First-principles data

formula  symmetry  case  method  remark  result
conversion of AlF* + H* to Al* + HF* over the platinum (111) surface  -  -  optB88-vdW//rev-vdW-DF2  the same calculation in rev-vdW-DF2 missed its lab check; no saddle, and the path may rise further; the top lies below the separated reactants or products  barrier along the proposed path, relative to the separately adsorbed reactants 2.22 eV
a single Au adatom on bare NiAl(110)  -  unreacted with the surface  RPBE  the same calculation in r2SCAN+rVV10 missed its lab check  single-atom adsorption strength relative to the gas-phase atom (higher = more strongly bound) 2.60 eV
(0001) face of 4H-SiC with each surface silicon capped by a single OH group  -  band of the O-H stretch of hydrogen-bonded OH bonded to Si (7 modes per cell) at the reacting site before the step O-H* + Hf(NMe2)4 → O-Hf(NMe2)3* + HNMe2, 1.0 nm² cell  PBEsol  an idealized termination  bond length averaged over the stretching bonds 0.986 angstrom
initially bare monoclinic HfO2(-111), after adding 10.7 HF per nm²  -  one impact of a neutral 25 eV Ar atom, incident along the normal, on a line that passes 1.26 Å from H 0.3 Å below the top and 1.79 Å from F 0.2 Å below the top, slab at 0 K  r2SCAN molecular dynamics  the total energy wasn't well conserved; one trajectory, not a mean  largest kinetic energy acquired by a recoiling O atom of the target 1.63 eV; largest kinetic energy acquired by a recoiling Hf atom of the target 3.42 eV; largest kinetic energy acquired by a recoiling F atom of the target 5.28 eV; largest kinetic energy acquired by a recoiling H atom of the target 1.54 eV
wurtzite ZnO  -  Au_{Zn} center, in its lowest form at each charge  r2SCAN  not checked against measurements  trace of the relaxation volume tensor for q = +1, EF at the VBM 12.3 Å^3; Ω_rel for q = +1 with EF at the conduction-band minimum 13.9 Å^3; linear strain dependence of the formation energy under in-plane biaxial tension on (001), defect charge +1, Fermi level pinned at the valence band edge -236 meV/%; rate of change of the formation energy with uniaxial-stress tensile strain along [100], q = +1, Fermi energy at the valence band edge, lowest value over orientations -112 meV/%; maximum strain derivative of the defect formation energy over orientations, uniaxial tension along [100], charge state +1, Fermi level at the VBM -37 meV/%
non-crystalline In–Ga–Zn oxide with [In]:[Ga]:[Zn] = 3:1:1  -  In atom (bonded to 6 O; 3.93 Å from the defect) at an O vacancy holding one H (charge -1; as H on metal; the missing O was bonded to 2 In and 2 Zn; nearest metals Zn at 1.9 Å, In at 2.2 Å, In at 2.3 Å, Zn at 2.3 Å and Zn at 3.0 Å)  HSE06 on r2SCAN geometries  such values missed their lab check, which had only other elements; a learned potential made the glass; it may ionize in a larger cell; metals trap two of the electrons, and in HSE06 such forms are almost never as stable as charge +1; the sign means little, as η is near 1  QCC C_Q for In-115 148 MHz
slab model of the monoclinic HfO₂ (001) surface (P21/c, free-standing, 6 cation layers)  -  2×1 cell, bare, doped with 2 Al for Hf and 1 O vacancy per 53 Å² cell, dopants in the second cation layer  r2SCAN+rVV10  not checked against measurements; the k-mesh can miss a band edge  depth of the valence band maximum below the vacuum level of the face near the dopants 8.00 eV; electron affinity Eea of the film face nearer the dopant atoms 3.82 eV; calculated energy band gap (counting any surface states) 4.2 eV
MFM capacitor at V = 0 (film: Pca21 ZrO₂ (111), both electrodes: Ru (0001))  -  6 cation planes thick, hcp Ru strained to fit the film, abrupt single-domain model, polarization counted from cubic fluorite, with 1/2 H added for each outermost cation at its top interface, at the top electrode  LDA on r2SCAN+rVV10 geometries  the same calculation in r2SCAN+rVV10 missed its lab check; includes any change in the interface's bonding  ΔΦB for electrons (P away from electrode − P toward electrode) -0.03 eV
Ge(110) surface with all other surface sites capped by H  -  reaction GeH3Cl(g) → GeH3* + Cl* (dissociative adsorption) at two bonded surface atoms (bare Ge and bare Ge), 1.36 nm² cell  RPBE//r2SCAN+rVV10  not checked against measurements  reactant adsorption energy (negative if bound) 0.19 eV; E_rxn (product vs. separated reactants) -0.95 eV
bilayer of GaSe-type GaInS2 (S-Ga-In-S from the bottom) in AbbA CaaC stacking  -  sites lettered from the bottom, anions in capitals  r2SCAN+rVV10  not checked against measurements  VBM relative to the vacuum level above (at 0.21 of the way from Γ to K) -6.671 eV; VBM weight on layer 1 from the bottom 24 %; VBM weight on layer 2 from the bottom 76 %; conduction band minimum at Γ relative to the top vacuum level -4.809 eV; CBM weight on layer 1 from the bottom 85 %; CBM weight on layer 2 from the bottom 15 %
amorphous In-Ga oxide (In:Ga = 1:1)  -  O atom (of those within 4 Å) whose 1s level changes most at an O vacancy holding two H (charge 0)  HSE06 on r2SCAN geometries  such values missed their lab check; a learned potential made the glass; some sites include a lasting rearrangement of the glass  mean absolute nuclear quadrupole coupling constant C_Q of oxygen-17 across 8 sites 3.93 MHz; smallest absolute ¹⁷O quadrupole coupling constant C_Q among 8 sites 1.98 MHz; ¹⁷O NMR quadrupolar coupling magnitude abs(C_Q), highest of 8 sites 6.16 MHz; ¹⁷O C_Q magnitude std. dev. (1σ, 8 sites) 1.29 MHz
alpha-Al₂O₃  -  Hf_{Al}–Ga_{Al} center, charge 0, spin 1/2, about C3 symmetry, nucleus: Ga with 3 O at 1.87 Å, part of the defect and with the most spin  PBEsol on HSE06 geometries  this charge is never the stable one; the isotropic part lacks core polarization  isotropic hyperfine parameter a(⁶⁹Ga) 3916 MHz; axial hyperfine coupling constant b of ⁶⁹Ga (with A∥ = a + 2b) 63.1 MHz
reaction Ru(cymene)(tmm)* → Ru(cyclo[C(C(CH3)2)CHCHC(CH3)CHCH])(tmm)* + H* on Ru(0001) precovered with 3.8 NH per nm²  -  1.59 nm² cell, cymene: p-cymene, tmm: trimethylenemethane  harmonic transition-state theory on RPBE//rev-vdW-DF2  may be too fast, as any rise to the separated fragments isn't counted; the reactant is unbound in this method, so this means little  log₁₀ of the forward rate constant kf (s⁻¹) at 200 °C 8.8; log₁₀ of the forward rate constant kf (s⁻¹) at 300 °C 9.5; log₁₀ of the forward rate constant kf (s⁻¹) at 400 °C 10.1
sphalerite (ZnS)  -  substitutional vanadium impurity at the zinc site  HSE06  this method missed its lab check on levels  zero-phonon line energy E_ZPL for capture of a hole by the defect with charge 0 1.79 eV; reorganization energy for hole capture by the q = 0 defect 0.47 eV; mean phonon energy Eph for capture of a hole by the 0 charge state 35 meV; lower-bound estimate of the Huang–Rhys parameter S for hole trapping in charge state 0 13.7; classical barrier ΔEb for non-radiative hole capture in the 0 charge state 0.91 eV; peak photon energy emitted if hole capture by the 0 charge state is radiative 1.31 eV
α-cristobalite SiO₂(101) with a single-silanol density of 4.9 nm⁻²  -  gain peak (mostly the antisymmetric deformation of CH3 bonded to C) in the infrared difference spectrum (after less before, reacting groups only, field normal to the surface, 20 cm-1 line width) of the step O-HfCl3* + iPrOH → O-HfCl2(OiPr)* + HCl (earlier: HfCl4 binds at O-H and loses Cl as HCl), 1.6 nm² cell  r2SCAN+rVV10  such values missed their lab check in r2SCAN+rVV10; the product may have lower forms  harmonic vibrational wavenumber ν̃ 1477 1/cm
monoclinic ZrO2  P21/c  F on O's site next to Y on Zr's site, charge 0, on the O site with 3 Zr at 2.05 to 2.16 Å, atom: Y with 6 O at 2.16 to 2.34 Å and 1 F at 2.24 Å, part of the defect  HSE06 ΔSCF on r2SCAN geometries  such values missed their lab check, which had only other elements  Y 3d core-level shift with respect to Y_Zr in the -1 charge state 0.51 eV
TaSi₂  P6₂22  free-standing [101̄0] nanowire (d = 0.58 nm), 15 atoms per repeat, as Ta5Si10, 300 K, current along the wire  PBEsol + non-self-consistent spin-orbit coupling on rescaled r2SCAN geometries  not checked against measurements; partly reconstructed from the ideal cut  ballistic conductance 1.75 G₀; ballistic conductance per unit area 0.521 ×10¹⁵ S/m²; (G_bal/A)/(G_bal/A)_bulk 1.45; relative conductivity σ/σ_bulk (constant-τ approximation, same τ for both) 1.73
the reaction SiH3N(CH3)2* → SiH2N(CH3)2* + H* on Si-terminated CoSi2(111) precovered with 1.3 iPr-amd per nm²  -  1.49 nm² cell, iPr-amd: N,N'-diisopropylacetamidinate  r2SCAN+rVV10//rev-vdW-DF2  the same calculation in rev-vdW-DF2 missed its lab check on clean surfaces' barriers; the clean surface was searched harder than the layer; the clean surface's cell may differ in width; the clean surface's value is doubtful  change in transition-state energy from the clean surface, with both energies relative to the gas 0.81 eV
amorphous In-Zn-O with In:Zn = 1:1  -  In atom (bonded to 7 O at 2.21 to 2.36 Å), defect-free, quenched sample 7  HSE06 on r2SCAN geometries  such values missed their lab check, which had only other elements; a learned potential made the glass  QCC C_Q for In-115 134 MHz
O-on-N substitution close to the Al₂O₃/GaN(0001) heterointerface  -  6.2 Å into the GaN from interface 2, the N face, (000-1), of GaN against Al2O3  HISS  one site in one model; shallow levels aren't counted  q (E_VBM ≤ EF ≤ E_CBM, GaN) 1 e
non-crystalline In–Ga–Zn oxide with [In]:[Ga]:[Zn] = 10:1:1  -  O atom (of those within 4 Å) whose 1s level changes most at an O vacancy (charge 0)  LAK with a full core hole on r2SCAN geometries  such values missed their lab check; a learned potential made the glass; some sites may ionize in a larger cell; some sites aren't minima in HSE06; some sites include a lasting rearrangement of the glass  SD (1σ) of the shift in O K-edge XANES centroid energy over 26 sites 0.24 eV; first-moment (centroid) shift ΔE of the O K-edge absorption versus the same atom in the defect-free host, mean for the 4 sites coordinated to 2 In and 1 Ga 0.04 eV; O K-edge XANES centre-of-gravity shift relative to the defect-free host at the same atom, averaged over the 6 sites coordinated by 3 In -0.10 eV; O K-edge XANES centre-of-gravity shift relative to the defect-free host at the same atom, averaged over the 8 sites coordinated by 4 In -0.17 eV
HfZrO4  Pc  W on Hf's site next to a vacancy of Zr, polar orthorhombic phase, Hf and Zr in alternate (001) planes, charge -3, spin 1/2, about C1 symmetry, nucleus: O with 1 W at 2.09 Å, 2 Zr at 2.14 to 2.38 Å and 1 Hf at 2.23 Å, 2.09 Å from the atom with the most spin  PBEsol on HSE06 geometries  -  ¹⁷O isotropic hyperfine coupling constant 1.36 MHz; uniaxial hyperfine constant b of the oxygen-17 nucleus (A∥ = a + 2b) -4.89 MHz; ¹⁷O quadrupolar coupling constant CQ -1.53 MHz; Voronoi spin population of the atom 0.046 electrons
Si–N bond cleavage by aqueous H₂PO₄⁻ in the silicon nitride cluster model Si(NHSiH₃)(NH₂)₂-NH₂  -  3 further explicit waters, etchant at 1 mol/L, associative path  B3LYP-D4/C-PCM  this method missed its lab check; ωB97M-V's Si-N barriers are far below those from measured etch rates  ΔG(lower → upper point) at T = 25 °C using the barrier-determining pair from ωB97M-V 31.6 kJ mol⁻¹
ferroelectric orthorhombic (Pca2_1) HfO₂ with 1.56% uncompensated oxygen vacancies (per O site)  -  (001) film at 0% biaxial strain, Hf32O63 cell, uniform polarization reversal with oxygen crossing the cation planes, through Pbcm  LDA  not checked against measurements  energy barrier for polarization reversal 153.7 meV per formula unit; total energy change on polarization reversal with the dopant configuration frozen 0.1 meV per formula unit; ½ΔP on switching, c-axis component 66.6 μC/cm2
wurtzite AlN  P6₃mc  V_{N}–Y_{Al} center, charge +2, spin 1/2, about Cs symmetry, nucleus: Al with 3 N at 1.82 to 1.85 Å, with the most spin, mean of 2 alike  HSE06  -  ²⁷Al quadrupolar coupling constant 22.8 MHz; quadrupolar asymmetry parameter ηQ 0.25; Voronoi spin population of the atom 0.231 electrons; s-orbital spin population in the atom's PAW sphere 0.008 electrons; p-orbital spin population in the atom's PAW sphere 0.032 electrons; d-projected spin magnetization within the atom's PAW sphere 0.010 electrons
Al7BN8  Cm  interstitial Mo, an ordered alloy, in the growth that favours it most, with chemical potentials relative to the elements of 0 eV for Mo  r2SCAN with HSE06 band edges  a lower state may be missing; not checked against measurements  defect formation energy at mid-gap 4.40 eV
zinc-blende CdTe  F-43m  interstitial Te, net spin 0 μB at charge +2 and 1 μB at charge +1  r2SCAN  the same atoms are lower as another defect; one vibration describes it poorly; one charge would lose its carrier to a band; from an extrapolated curve; such barriers missed their lab check, and real ones can be far lower  ΔEb for electron capture, q = +2 (classical, from potential energy curves along the configuration coordinate) 0.23 eV; activation barrier for capture of an electron at charge +2, Marcus model 0.09 eV; ΔEb for h⁺ capture (Marcus), initial charge state +1 0.28 eV
polar Pca2₁ phase of ZrO₂ with 6.25 cat.% Sr and 6.25 cat.% W  -  stress-free, one quasi-random Zr28Sr2W2O64 cell, uniform polarization reversal with oxygen crossing the cation planes, through Pbcm  PBEsol  not checked against measurements  energy barrier for polarization reversal 116.1 meV per formula unit; total energy change on polarization reversal with the dopant configuration frozen 0.1 meV per formula unit; ½ΔP on switching, c-axis component 67.8 μC/cm2
gas-phase dissociation NiMe2(cod) → NiMe2 + cod  -  cod: 1,5-cyclooctadiene  r2SCAN-D4//ωB97X-D3(BJ)  not checked against measurements; a ground state's spin is unsure  bond dissociation energy at 0 K 2.14 eV
InP  F4̄3m  ordered Ge-for-In substitution (1 per 8 In sites), neutral In7GeP8 cell of symmetry F-43m, in tension along [111], other stresses relaxed  r2SCAN  -  lateral strain in the [11̄0] direction at 1% elongation -0.3 %; lateral strain in the [11̄0] direction at 2.5% elongation -0.7 %; lateral strain in the [11̄0] direction at 5% elongation -1.3 %; lateral strain in the [11̄0] direction at 7.5% elongation -1.8 %; lateral strain in the [11̄0] direction at 10% elongation -2.2 %; lateral strain in the [11̄0] direction at 12.5% elongation -2.6 %
non-crystalline In–Ga–Zn oxide with [In]:[Ga]:[Zn] = 1:4:1  -  Ga atom (bonded to 4 O; 3.92 Å from the defect) at an O vacancy with one H 2.5 Å away (charge +1; as H on metal; the missing O was bonded to 3 Ga; the metals nearest to the vacant site are Ga at 1.8 Å, Ga at 2.2 Å, Ga at 2.3 Å, Zn at 2.8 Å and Ga at 3.1 Å)  LAK on r2SCAN geometries  such values missed their lab check; a learned potential made the glass  ⁷¹Ga quadrupolar coupling constant C_Q -14.7 MHz
Ir(cyclo[CH₂CHCHCHCHCH])(ethylcyclopentadienyl)* → Ir(ethylcyclopentadienyl)* + cyclo[CH₂CHCHCHCHCH]* on the Ir(100) surface  -  -  r2SCAN+rVV10//rev-vdW-DF2  the same calculation in rev-vdW-DF2 missed its lab check; an adsorbate's ring lies on the surface, and has nearly left its metal  activation energy (Ea) relative to the adsorbed reactant state 0.80 eV